Computed values

binary-encounter-Bethe (BEB) theory on G0W0 levels//ωB97X-D3(BJ) gives gaseous ZnMeF (name: fluoro(methyl)zinc) (remark: not checked against measurements) an electron-impact total ionization cross section (TICS) at 100 eV of 7.29 Å², an electron-impact total ionization cross section (TICS) at 200 eV of 6.48 Å², an electron-impact total ionization cross section (TICS) at 500 eV of 4.34 Å² and an electron-impact total ionization cross section (TICS) at 1000 eV of 2.82 Å².
binary-encounter-Bethe (BEB) theory on G0W0 levels//ωB97X-D3(BJ) gives gaseous PtO(OH) (name: hydroxooxoplatinum) (remark: not checked against measurements) an electron-impact total ionization cross section (TICS) at 100 eV of 9.37 Å², an electron-impact total ionization cross section (TICS) at 200 eV of 7.92 Å², an electron-impact total ionization cross section (TICS) at 500 eV of 4.92 Å² and an electron-impact total ionization cross section (TICS) at 1000 eV of 3.05 Å².
binary-encounter-Bethe (BEB) theory on G0W0 levels//ωB97X-D3(BJ) predicts that gaseous SnCl3(NHMe) (name: trichloro(methylamido)tin) (remark: not checked against measurements) has an electron-impact total ionization cross section (TICS) at 100 eV of 18.1 Å², an electron-impact total ionization cross section (TICS) at 200 eV of 13.9 Å², an electron-impact total ionization cross section (TICS) at 500 eV of 7.99 Å² and an electron-impact total ionization cross section (TICS) at 1000 eV of 4.79 Å².
binary-encounter-Bethe (BEB) theory on Hartree-Fock orbitals with an ωB97M-V threshold predicts that gaseous GaCl2(hfac) (name: dichloro(hexafluoroacetylacetonato)gallium) (remark: not checked against measurements) has an electron-impact total ionization cross section (TICS) at 100 eV of 22.0 Å², an electron-impact total ionization cross section (TICS) at 200 eV of 19.5 Å², an electron-impact total ionization cross section (TICS) at 500 eV of 12.6 Å² and an electron-impact total ionization cross section (TICS) at 1000 eV of 8.01 Å².
binary-encounter-Bethe (BEB) theory on G0W0 levels//ωB97X-D3(BJ) predicts that gaseous IrO3 (name: iridium trioxide) (remark: not checked against measurements) has an electron-impact total ionization cross section (TICS) at 100 eV of 9.23 Å², an electron-impact total ionization cross section (TICS) at 200 eV of 8.00 Å², an electron-impact total ionization cross section (TICS) at 500 eV of 5.05 Å² and an electron-impact total ionization cross section (TICS) at 1000 eV of 3.16 Å².
binary-encounter-Bethe (BEB) theory on G0W0 levels//ωB97X-D3(BJ) predicts that gaseous C2HF (name: fluoroacetylene) (remark: not checked against measurements) has an electron-impact total ionization cross section (TICS) at 100 eV of 5.03 Å², an electron-impact total ionization cross section (TICS) at 200 eV of 4.24 Å², an electron-impact total ionization cross section (TICS) at 500 eV of 2.62 Å² and an electron-impact total ionization cross section (TICS) at 1000 eV of 1.63 Å².
binary-encounter-Bethe (BEB) theory on G0W0 levels//ωB97X-D3(BJ) predicts that gaseous GaBr2I (name: dibromoiodogallium) (remark: not checked against measurements) has an electron-impact total ionization cross section (TICS) at 100 eV of 15.1 Å², an electron-impact total ionization cross section (TICS) at 200 eV of 11.4 Å², an electron-impact total ionization cross section (TICS) at 500 eV of 6.63 Å² and an electron-impact total ionization cross section (TICS) at 1000 eV of 4.04 Å².
binary-encounter-Bethe (BEB) theory on G0W0 levels//ωB97X-D3(BJ) gives gaseous NbCl5(OMe2) (name: pentachloro(dimethyl ether)niobium) (remark: not checked against measurements) an electron-impact total ionization cross section (TICS) at 100 eV of 28.8 Å², an electron-impact total ionization cross section (TICS) at 200 eV of 22.5 Å², an electron-impact total ionization cross section (TICS) at 500 eV of 13.0 Å² and an electron-impact total ionization cross section (TICS) at 1000 eV of 7.85 Å².
binary-encounter-Bethe (BEB) theory on G0W0 levels//ωB97X-D3(BJ) gives gaseous SiH(CF3) (name: hydrido(trifluoromethyl)silicon) (remark: not checked against measurements) an electron-impact total ionization cross section (TICS) at 100 eV of 8.58 Å², an electron-impact total ionization cross section (TICS) at 200 eV of 7.38 Å², an electron-impact total ionization cross section (TICS) at 500 eV of 4.66 Å² and an electron-impact total ionization cross section (TICS) at 1000 eV of 2.92 Å².
binary-encounter-Bethe (BEB) theory on G0W0 levels//ωB97X-D3(BJ) gives gaseous CaCl2 (name: calcium dichloride) (remark: not checked against measurements) an electron-impact total ionization cross section (TICS) at 100 eV of 9.93 Å², an electron-impact total ionization cross section (TICS) at 200 eV of 7.35 Å², an electron-impact total ionization cross section (TICS) at 500 eV of 4.08 Å² and an electron-impact total ionization cross section (TICS) at 1000 eV of 2.41 Å².
binary-encounter-Bethe (BEB) theory on G0W0 levels//ωB97X-D3(BJ) gives gaseous MoO2Cl2(thf) (name: dichlorodioxo(tetrahydrofuran)molybdenum) (remark: not checked against measurements) an electron-impact total ionization cross section (TICS) at 100 eV of 25.7 Å², an electron-impact total ionization cross section (TICS) at 200 eV of 20.9 Å², an electron-impact total ionization cross section (TICS) at 500 eV of 12.5 Å² and an electron-impact total ionization cross section (TICS) at 1000 eV of 7.64 Å².
binary-encounter-Bethe (BEB) theory on G0W0 levels//ωB97X-D3(BJ) predicts that gaseous La(NCO)3 (name: tris(isocyanato)lanthanum) (remark: not checked against measurements) has an electron-impact total ionization cross section (TICS) at 100 eV of 19.0 Å², an electron-impact total ionization cross section (TICS) at 200 eV of 15.9 Å², an electron-impact total ionization cross section (TICS) at 500 eV of 9.76 Å² and an electron-impact total ionization cross section (TICS) at 1000 eV of 6.02 Å².
binary-encounter-Bethe (BEB) theory on G0W0 levels//ωB97X-D3(BJ) gives gaseous CoHCl2 (name: dichlorohydridocobalt) (remark: not checked against measurements) an electron-impact total ionization cross section (TICS) at 100 eV of 9.99 Å², an electron-impact total ionization cross section (TICS) at 200 eV of 8.39 Å², an electron-impact total ionization cross section (TICS) at 500 eV of 5.25 Å² and an electron-impact total ionization cross section (TICS) at 1000 eV of 3.28 Å².
binary-encounter-Bethe (BEB) theory on G0W0 levels//ωB97X-D3(BJ) gives gaseous ZnHMe (name: hydrido(methyl)zinc) (remark: not checked against measurements) an electron-impact total ionization cross section (TICS) at 100 eV of 6.73 Å², an electron-impact total ionization cross section (TICS) at 200 eV of 5.70 Å², an electron-impact total ionization cross section (TICS) at 500 eV of 3.70 Å² and an electron-impact total ionization cross section (TICS) at 1000 eV of 2.38 Å².
binary-encounter-Bethe (BEB) theory on G0W0 levels//ωB97X-D3(BJ) gives gaseous AlCl3(C2H4) (name: trichloro(ethylene)aluminium) (remark: not checked against measurements) an electron-impact total ionization cross section (TICS) at 100 eV of 17.2 Å², an electron-impact total ionization cross section (TICS) at 200 eV of 13.2 Å², an electron-impact total ionization cross section (TICS) at 500 eV of 7.54 Å² and an electron-impact total ionization cross section (TICS) at 1000 eV of 4.51 Å².
binary-encounter-Bethe (BEB) theory on G0W0 levels//ωB97X-D3(BJ) gives gaseous HfCl3(OSiMe3) (name: trichloro(trimethylsiloxo)hafnium) (remark: not checked against measurements) an electron-impact total ionization cross section (TICS) at 100 eV of 27.0 Å², an electron-impact total ionization cross section (TICS) at 200 eV of 21.2 Å², an electron-impact total ionization cross section (TICS) at 500 eV of 12.3 Å² and an electron-impact total ionization cross section (TICS) at 1000 eV of 7.39 Å².